[HSE06 on r2SCAN geometries] amorphous gallium-zinc oxide (1:2 Ga:Zn), O atom (bonded to 1 Ga and 3 Zn at 1.88 to 2.10 Å), non-defective cell, melt-quench realization 7 (remark: such values missed their lab check; a learned potential made the glass): ¹⁷O quadrupolar coupling constant C_Q = -2.43 MHz